## Lu6In2O (Fm-3m), +2% biaxial strain in the (001) plane
AM05 results
electronic DOS in a window of about ±0.2 eV centered on the Fermi energy: 0.896 states/eV per atom

## tetragonal Mn2Au3 (No. 139), +2% biaxial strain in the (001) plane
TM results
electronic DOS in a window of about ±0.2 eV centered on the Fermi energy: 0.388 states/eV per atom
spin polarization ratio near the Fermi energy: -20.22 %
maximum local spin moment: 3.908 Bohr magnetons